When C15H12BrN3O (P21, monoclinic) is calculated with r2SCAN+rVV10, the energy above hull is 327 meV/atom, the cohesive energy is 5.05 eV/atom and the density is 1.69 g/cm³.